Simulation summary

At the DFT-HSE06 level, C_Si near the Si4O5N2/Si(001) interface (at a depth of 1.5 Å in amorphous Si4O5N2 from interface 2, with 1 N and 3 O nearest neighbors) (remark: one site in one model; shallow levels aren't counted) shows a stable charge q for EV ≤ EF ≤ EC of Si of 0.00 e.
At the PBEsol ΔSCF on HSE06 geometries level, a Ga atom (bonded to 3 N at 1.96 to 2.00 Å; 0.0 Å from the defect's centre; 0.7 Å into the GaN from the interface at the Ga face (0001) of GaN) at a Ga dangling bond (backed by three N) (charge 0; spin moment 1 μB; 0.7 Å into the GaN from the interface at the Ga face (0001) of GaN) in a stack of SiO2 on polar-face GaN (remark: atoms' shifts narrowly missed their lab check; one small model of the interface) shows an initial-state Ga 2p CLS vs. the mean line of the defect-free GaN interior of -0.26 eV and a Ga 2p core-level shift due to final-state screening, measured from the interior average of the GaN with the defect absent of -0.17 eV.
According to ωB97M-V/SMD//B3LYP-D4, the reaction of H2F3⁻ with the SiGe oxide model cluster Si(OH)3-OGe(OH)3 in water that breaks the Si–O bond (microsolvated by 3 extra waters, 1 mol/L etchant, associative route) (remark: this method missed its lab check) has a gas-phase electronic term ΔE‡_gas of the Gibbs energy of activation at 25 °C of 24.4 kJ mol⁻¹, an implicit solvation term in ΔG‡ (25 °C) of 7.3 kJ mol⁻¹, a contribution of the zero-point energy change to the free energy of activation at 25 °C of 3.9 kJ mol⁻¹, a ΔH_therm contribution to ΔG‡(25 °C) of -2.9 kJ mol⁻¹ and a −TΔS‡ at 25 °C of 6.1 kJ mol⁻¹.
According to RPBE//r2SCAN+rVV10, the reaction O-ZrI3* + H2O → O-ZrI2(OH)* + HI (co-reactant's ligand exchange; following O-H* + ZrI4 → O-ZrI3* + HI; the grafted Zr is bonded to one O and one OH of the surface) on hydroxylated α-cristobalite SiO2(101) (single silanols, 4.9 OH/nm²) (computational cell spanning 1.63 nm^2) (remark: not checked against measurements; includes a rearrangement of the surface) has a reactant adsorption energy (negative if bound) of -0.73 eV.
According to r2SCAN+rVV10, the reaction Al(NMe2)* + F* + HNMe2(g) → Al(NMe2)2* + HF(g) at a top Al atom (originally bonded to 5 F) on α-AlF3(11-20) (in-plane supercell area: 1.39 nm2) (remark: not checked against measurements; a state may be metastable) has a reaction energy of ligand uptake of 0.99 eV.
At the r2SCAN + one-dimensional multiphonon theory with HSE06 coupling level, Ag on Si's site in 3C-SiC in F-43m (net spin 2 μB at charge +1 and 3 μB at charge 0) (remark: the carrier changes its orbital on the way; from an extrapolated curve; such values missed their lab check badly, and real capture can be far faster) shows a direct nonradiative multiphonon hole capture cross section at T = 300 K, initial charge state 0 of 1.7e-15 cm².
At the transition-state theory with Eckart tunneling on PW6B95-D3(BJ)//ωB97X-D3(BJ) level, the gas-phase abstraction Hf(CH3O)4 + F → Hf(CH3O)3(HCHO) + HF (remark: not checked against measurements; in ωB97M-V at 300 °C it's limited by collisions, so only an upper bound; overstated, as the saddle lies below the reactants) shows a log10 k_HPL at 100 °C (k in cm³/molecule/s) of -9.3, a log10 k_HPL at 200 °C (k in cm³/molecule/s) of -9.2, a log10 k_HPL at 300 °C (k in cm³/molecule/s) of -9.2 and a log10 k_HPL at 400 °C (k in cm³/molecule/s) of -9.2.
At the ωB97M-V/SMD//B3LYP-D4 level, the second transition state in the aqueous cleavage of the Ge-N bond of Ge(OH)3-NHGeH3 (a cluster model of germanium oxynitride) by H2O2 (keeping its O-O bond) (3 further explicit waters, etchant at 1 mol/L, associative path; at this point: Ge-O forms and 3 H transfers) shows a Ge-N WBO (bond to leaving group) of 0.46, an intrinsic atomic orbital partial charge on the central germanium atom of 1.64 e, an IAO charge on the leaving N of -0.85 e and a Wiberg bond index of the forming Ge–O bond of 0.44.
At the ωB97M-V//ωB97X-D3(BJ) level, Ti(CH3)Cl3 + SiH2Cl2 → TiH(CH3)Cl2 + SiHCl3 (gas-phase ligand exchange) shows an Eckart tunneling correction factor for the highest transition state at 100 °C of 1, an Eckart tunneling correction factor for the highest transition state at 200 °C of 1, an Eckart tunneling correction factor for the highest transition state at 300 °C of 1 and an Eckart tunneling correction factor for the highest transition state at 400 °C of 1.
According to r2SCAN+rVV10, the reaction W(CO)5* → W(CO)4* + CO* (further dissociation; following W(CO)6 → W(CO)5* + CO*; the grafted W is bonded to three Al of the surface) on uncovered Al(111) surface (1.10 nm² simulation cell) has a ZPE correction to Ea of -0.05 eV and a ΔE_ZPE of the reaction of -0.03 eV.
According to r2SCAN+rVV10, a gain peak (mostly the C-H stretch of CH3 bonded to Mo and Si) in the infrared difference spectrum (after less before, reacting groups only, field normal to the surface, 20 cm-1 line width) of the step SiMe3(NMe2) → SiMe3* + NMe2* on bare Mo(110) (1.1 nm² cell) (remark: not checked against measurements; the product may have lower forms) has a height-matched single-line IR intensity gained per simulation cell of 11 km/mol.
According to PBEsol on HSE06 geometries, a P_Si-N_O pair in zircon-type ZrSiO4 (charge +1, spin 1/2, about Cs symmetry, nucleus: Zr with 7 O at 2.09 to 2.30 Å and 1 N at 2.26 Å, 2.26 Å from the atom with the most spin) (remark: the isotropic part is numerically unsure by about 3 MHz; the isotropic part lacks core polarization) has a ⁹¹Zr Fermi contact term A_iso of 9.74 MHz.
According to LAK on r2SCAN geometries, an O atom (bonded to 1 In, 1 Ga and 2 Zn; 2.74 Å from the defect) at interstitial H (charge -1; as H on metal; nearest metals Ga at 1.8 Å, In at 1.9 Å, Ga at 3.1 Å, Ga at 3.3 Å and Ga at 3.3 Å) in amorphous In-Ga-Zn oxide (In:Ga:Zn = 1:3:2) (remark: such values missed their lab check; a learned potential made the glass; usually not the lowest form at this charge; includes a lasting rearrangement of the glass) has a C_Q (e²qQ/h) of ¹⁷O of -1.78 MHz.
According to DFT-HSE06, a Tc_Zr center in baddeleyite (zirconia) (charge -3, spin 1, about C1 symmetry, nucleus: Zr with 7 O at 2.13 to 2.30 Å and 1 Tc at 2.71 Å, 2.71 Å from the atom with the most spin) (remark: this charge is never the stable one; the ground state is unsure) has a net unpaired spin inside the atomic Voronoi polyhedron of -0.090 electrons, an atomic s spin population ρs (PAW sphere) of -0.009 electrons, a PAW-sphere p spin population of the atom of -0.001 electrons and a d-orbital spin population in the atom's PAW sphere of -0.066 electrons.
According to LAK on r2SCAN geometries, an H atom (of a hydroxyl; nearest O at 0.973 and 2.64 Å; its O has In at 2.20 Å (which has 6 O), In at 2.26 Å (3 O), In at 2.44 Å (6 O)) at interstitial H (charge -1; as a hydroxyl; nearest metals In at 2.6 Å, In at 2.7 Å, In at 2.8 Å, In at 3.5 Å and In at 3.6 Å) in amorphous In2O3 (remark: such values missed their lab check, which had only other elements; a learned potential made the glass; the structure isn't a minimum in HSE06; it may ionize in a larger cell; metals trap two of the electrons, and in HSE06 such forms are almost never as stable as charge +1; includes a lasting rearrangement of the glass) has a NQCC C_Q for ²H of 0.284 MHz and an asymmetry ηQ of the quadrupole coupling tensor of 0.03.
According to RPBE on r2SCAN geometries, interstitial W in Ta4N5 in I4/m (remark: not checked against measurements) has a dissolution energy of W, referenced to bulk W of 2.99 eV.
At the r2SCAN on r2SCAN+rVV10 geometries level, a C atom (in C2H4; bonded to 2 H and C, and to Ir of the surface; one of 2 alike) of the adsorbed product of the step Et* → CH2=CH2* + H* (earlier: Et is adsorbed alone) on Ir(111) (clean surface) (at a coverage of 0.98/nm²) (remark: the product may have lower forms) shows a Q_Bader of C (ground state) of -0.11 e, a Bader charge on C in the core-hole state, including the charge of the hole of -1.09 e and a number of electrons gained by the adsorbate on core-hole formation from Bader analysis, which overestimates the charge transfer of 0.80.
At the r2SCAN on HSE06 geometries level, Ge on Al's site next to a vacancy of N in wurtzite AlN in P63mc (charge +1, spin 1/2, about Cs symmetry, nucleus: Al with 3 N at 1.86 to 1.87 Å, 3.14 Å from the atom with the most spin) shows a ²⁷Al nuclear quadrupole coupling constant (NQCC) of 17.2 MHz and a net unpaired spin inside the atomic Voronoi polyhedron of 0.116 electrons.
According to BEEF-vdW on rev-vdW-DF2 geometries, an ordered monolayer of the thiol C11H22S (R-SH → RS* + H*, R = undec-10-enyl, H* on a surface anion) on bare rutile SnO2(110) (4.66 molecules per nm², 2 per cell) (remark: this kind of calculation missed its lab check; sensitive to the slab's thickness; such changes were mostly too negative; may be far off, as the layer closes the slab's gap) has a coating-induced vacuum level shift without band bending of -2.20 eV.
According to r2SCAN+rVV10, Mn adatom on freestanding perfect graphene, biaxially stretched by 2% (at its final position after adsorption) (remark: the spin state depends on the k-mesh) has a Hirshfeld spin population of Mn, N↑ − N↓ of 5.50 Bohr magnetons and a M_tot of 5.01 Bohr magnetons.
According to r2SCAN+rVV10, the reaction N-H* + AlMe2Cl → N-AlMe2* + HCl (first ligand exchange) on β-phase Si3N4(0001) at coverages of 6.0 NH2 nm⁻² and 6.0 NH nm⁻² (computational cell spanning 1.50 nm^2) has an outward dipole moment change Δμ per cell after the reaction step, relative to the surface before it, excluding any gas-phase product of -0.50 e Å.
At the DFT-HSE06 level, an Ar_i center in ordered Mg0.5Zn0.5O in Pmc21 (atomically ordered alloy) (remark: the carriers may be the host's own; a lower state may be missing; the guest may have taken a host atom's site; this method missed its lab check) shows a max. stable charge state q of 2 e.
According to r2SCAN+rVV10, Ca-substituted polar orthorhombic HfO2 with Ca on 6.25% of cation sites and 3.12% of the O sites vacant to compensate it (Hf30Ca2O62 SQS supercell, one configuration, matched to the polar phase's (001) plane at -2% biaxial strain, own lowest-energy orientation) (remark: not checked against measurements) has an energy above the polar Pca2_1 film of -25.2 meV per formula unit.
At the DFT-r2SCAN level, the pair of substitutional Ge on the Si site and off-centre substitutional O on the Ni site in nickel monosilicide in Pnma (MnP prototype, 96-site cell, pair distance d = 4.58 Å vs 4.04 Å between their ideal sites, no host neighbors in common, O 3-fold coordinated by Si) shows a d_min(O-Si) of 1.74 Å and a displacement of O from the ideal lattice site of 1.15 Å.
According to r2SCAN on HSE06 geometries, a Si_Ga-N_P pair in zinc-blende gallium phosphide (charge 0, spin 1/2, about Cs symmetry, nucleus: Ga with 4 P at 2.36 to 2.38 Å, 7.37 Å from the atom with the most spin, mean of 2 alike) (remark: probably depends on the cell's size; the isotropic part lacks core polarization; in a test radical the isotropic part was over 25% off the all-electron value) has an A_iso(⁶⁹Ga) of 118 MHz and an axial hyperfine coupling constant b of ⁶⁹Ga (with A∥ = a + 2b) of 2.87 MHz.
At the PBEsol at r2SCAN's lattice level, a Ti_Hf-Si_Hf pair in m-hafnium oxide (charge -1, C1 symmetry, local vibrational mode: the 3rd highest of 3, mainly a stretch of O-Si) (remark: its lab check passed, but had no case like this; may lie within the host's longitudinal optical band) shows a vibrational frequency in the harmonic approximation of 822 cm-1.
At the DFT-r2SCAN level, an O atom (bonded to 3 Ga; 2.95 Å from the defect) at interstitial H (charge +1; as a hydroxyl; nearest metals Ga at 2.4 Å, Ga at 2.4 Å, Ga at 2.6 Å, Ga at 2.7 Å and Ga at 3.4 Å) in amorphous Ga2O3 (remark: not checked against measurements; a learned potential made the glass; without the cell's charged background, about 0.2 eV higher per unit of positive charge; with the core hole its sign may differ) shows an initial-state O 1s binding energy relative to the average for oxygen in the defect-free film of 0.33 eV and an O 1s binding energy shift in the initial-state approximation, relative to the same atom without the defect of 0.13 eV.
According to HSE06 ΔSCF on r2SCAN+rVV10 geometries, a surface Al atom (bonded to 4 O, and to Br of the adsorbate; 1.6 Å below the adsorbate-free surface's top heavy atom) beside reacted HBr (split into Br (on Al) and H (on O)) on hydroxylated α-Al2O3(0001) surface with 5.1 terminal and 5.1 bridging OH groups per nm² (at a coverage of 0.73/nm²) (remark: its lab check passed, but had no case like this; its calibration, in a metal, may not carry over; other products may be lower) has an Al 2p3/2 core-level binding energy (CLBE, from the surface's pre-adsorption vacuum level, aligned to one measured peak) of 80.33 eV.
According to DFT-r2SCAN, an O atom (of a hydroxyl; neighbours Zn at 2.01 Å (which has 4 O), Zn at 2.03 Å (4 O), Zn at 2.07 Å (4 O); H at 0.968 Å; 0.97 Å from the defect) at interstitial H (charge +1; as a hydroxyl; nearest metals Zn at 2.3 Å, Zn at 2.5 Å, Zn at 2.5 Å, Zn at 2.6 Å and Zn at 2.7 Å) in a-GaZnO (Ga:Zn = 1:5) (remark: such values missed their lab check; a learned potential made the glass) has a C_Q (e²qQ/h) of ¹⁷O of -6.21 MHz and an asymmetry ηQ of the quadrupole coupling tensor of 0.12.
According to DFT-r2SCAN, an O atom (bonded to 1 In, 1 Ga and 1 Zn; 2.85 Å from the defect) at an O vacancy holding one H (charge +1; as H on metal; the missing O was bonded to 1 Ga and 3 Zn; nearest metals Zn at 1.8 Å, Zn at 1.8 Å, Zn at 2.7 Å, Zn at 2.9 Å and Ga at 2.9 Å) in amorphous mixed oxide of indium, gallium and zinc in the atomic proportions 1:3:6 (remark: not checked against measurements; a learned potential made the glass; includes a lasting rearrangement of the glass; without the cell's charged background, about 0.2 eV higher per unit of positive charge; with the core hole its sign may differ) has an initial-state O 1s binding energy relative to the average for oxygen in the defect-free film of 0.02 eV and an O 1s binding energy shift in the initial-state approximation, relative to the same atom without the defect of -0.01 eV.
According to r2SCAN+rVV10, a C atom (in C2H6N; bonded to 3 H and N; one of 2 alike) of the adsorbed product of the step SiMe3(NMe2) → SiMe3* + NMe2* on bare Au(111) (coverage 0.86 per nm²) (remark: the real surface's full reconstruction is left out; the product may have lower forms) has a bond length d(C-H) of 1.10 Å, a bond length d(C-N) of 1.46 Å and a height above the topmost non-hydrogen atom of the adsorbate-free surface of 2.7 Å.
According to DFT-HSE06, a Si_Y-F_O pair in cubic yttrium oxide (most stable configuration of each charge state) (remark: not checked against measurements) has a relaxation volume in charge state 0 of -1.9 Å³, a minimum dE_f/dε over defect orientations for biaxial tensile strain in the (001) plane, charge state 0 of -4 meV/%, an upper bound over defect orientations of the formation energy change per unit tensile biaxial strain in the (001) plane, defect charge 0 of 41 meV/%, a strain derivative of the defect formation energy for uniaxial stress along [110] (tensile strain positive), charge state 0, minimum over defect orientations of -64 meV/% and a strain sensitivity of the defect formation energy under [110] uniaxial tensile stress, signed maximum over orientations (q = 0) of 97 meV/%.